Calculated properties

Calculations on Pb8Cd2Te3SSe6 (space group No. 6) with GAM yield a mh* (harmonic average over directions) of 0.236 m0.
Calculations on Mg2Hg2SeS3 (space group Pm) with DFT (PBEsol) (remark: doubtful) yield a mh* (harmonic average over directions) of 0.634 m0.
With r2SCAN meta-GGA, we obtain for Sr2AlGeP (space group No. 11) a mh* (harmonic average over directions) of 0.225 m0, a VRH shear modulus G of 22.92 GPa, a Young's modulus (Voigt–Reuss–Hill average) of 57.49 GPa, a ν (Hill average) of 0.254, a longitudinal wave speed cL in a polycrystal of 4.439 km s⁻¹ and a vt (polycrystal) of 2.549 km s⁻¹.
With DFT-LDA, we obtain for In2Al2PSbAs2 (space group No. 35) a mh* (harmonic average over directions) of 0.121 m0.
Calculations on CuAsSe2 (space group No. 33) with DFT-LDA (remark: doubtful: the gap is so narrow that the bands may be inverted) yield a mh* (harmonic average over directions) of 0.709 m0.
With DFT (PBEsol), we obtain for BaAg2HfSe4 (space group No. 23) a mh* (harmonic average over directions) of 0.276 m0, a VRH shear modulus G of 9.02 GPa, a Young's modulus (Voigt–Reuss–Hill average) of 24.95 GPa, a ν (Hill average) of 0.384 and a longitudinal wave speed cL in a polycrystal of 2.704 km s⁻¹.
Calculations on BaBi2O6 (space group No. 162) with r²SCAN+rVV10 (remark: doubtful) yield a mh* (harmonic average over directions) of 3.390 m0.
With MS-PBEl, we obtain for Ba2Mg2BiAsH2 (space group No. 11) a mh* (harmonic average over directions) of 0.448 m0.
Calculations on BaMg2PNO8 (space group No. 143) with DFT-LDA (remark: doubtful) yield a mh* (harmonic average over directions) of 1.832 m0.
With WC, we obtain for BaSrCa4O6 (space group No. 12) a mh* (harmonic average over directions) of 0.934 m0.
With r²SCAN+rVV10, we obtain for an isolated sheet of SnPS3 (space group No. 148) (layer count 3) a mh* (harmonic average over directions) of 0.557 m0.
With DFT (PBEsol), we obtain for Cd2GeSiP4 (space group No. 82) a mh* (harmonic average over directions) of 0.235 m0, a VRH shear modulus G of 38.58 GPa, a Young's modulus (Voigt–Reuss–Hill average) of 99.36 GPa, a second-order elastic constant C11 of 116.6 GPa, a second-order elastic constant C12 of 58.29 GPa and a second-order elastic constant C13 of 62.40 GPa.
Calculations on ScGeSbTe4 (space group No. 8) with r²SCAN+rVV10 yield a mh* (harmonic average over directions) of 0.232 m0.
With GAM, we obtain for K2PbMo2O8 (space group No. 166) a mh* (harmonic average over directions) of 1.178 m0.
With r2SCAN meta-GGA, we obtain for SrAgTaS4 (space group No. 11) a mh* (harmonic average over directions) of 1.371 m0.
Calculations on Ge2Bi2S5 (space group No. 164) with DFT-LDA yield a mh* (harmonic average over directions) of 0.362 m0, a VRH shear modulus G of 36.09 GPa, a Young's modulus (Voigt–Reuss–Hill average) of 87.58 GPa, a second-order elastic constant C11 of 118.2 GPa and a second-order elastic constant C12 of 27.69 GPa.
Calculations on Cd2Sn2P3As (space group No. 5) with r2SCAN meta-GGA yield a mh* (harmonic average over directions) of 0.119 m0, a VRH shear modulus G of 30.25 GPa, a Young's modulus (Voigt–Reuss–Hill average) of 78.21 GPa, a ν (Hill average) of 0.293, a longitudinal wave speed cL in a polycrystal of 4.550 km s⁻¹ and a vt (polycrystal) of 2.462 km s⁻¹.
With mBEEF, we obtain for AgAuAl2O4 (space group P-6m2) a mh* (harmonic average over directions) of 0.456 m0.
With HSE06 hybrid DFT, we obtain for LiCuAg2Cl4 (space group No. 121) a mh* (harmonic average over directions) of 2.904 m0, a 50th-percentile optical transition energy of 10.16 eV and an energy of mixing ΔE_mix (reference states: LiAg3Cl4 and LiCu3Cl4, both in space group I-42m) of 5.396 meV per atom.
With DFT (PBEsol), we obtain for BaCaCdAsBi (space group No. 36) (remark: doubtful: the gap is so narrow that the bands may be inverted) a mh* (harmonic average over directions) of 0.097 m0.
Calculations on an isolated sheet of CdCl2 (cadmium chloride) (space group No. 166) (layer count 5) with DFT-LDA (remark: doubtful) yield a mh* (harmonic average over directions) of 4.636 m0.
Calculations on SrAuSbTe3 (space group No. 11) with DFT (PBEsol) (remark: doubtful) yield a mh* (harmonic average over directions) of 0.333 m0.
With MN15-L, we obtain for YBiMo2N6 (space group No. 15) a mh* (harmonic average over directions) of 0.911 m0.
With r2SCAN meta-GGA, we obtain for Ti2FePdSb2 (space group No. 122) a mh* (harmonic average over directions) of 0.705 m0.